(001)-oriented β-cobalt tetraborate surface, terminated by half a plane of O over half a plane of B, half a plane of O and CoB2O3; r2SCAN+U; moment within spheres of topmost atoms (Co) 2.56 μB
(11-2)-oriented PdTe2O5 surface [No. 15], terminated by O over O and O, from the bulk band edges; r2SCAN+rVV10; electron affinity 3.4 eV
scandium oxysulfide [No. 194], oxygen vacancy (V_O), in the growth that favours it most; r2SCAN with HSE06 band edges (remark: further charges may be stable); formation energy with Fermi level in mid gap 0.22 eV
SrAs2O6 [No. 162], fluorine at the oxygen position (F_O), in the growth that favours it most; r2SCAN with HSE06 band edges (remark: further charges may be stable); formation energy with Fermi level at valence band top (charge +1) -2.34 eV; formation energy with Fermi level at valence band top (charge 0) 2.11 eV; formation energy with Fermi level at valence band top (charge -1) 6.49 eV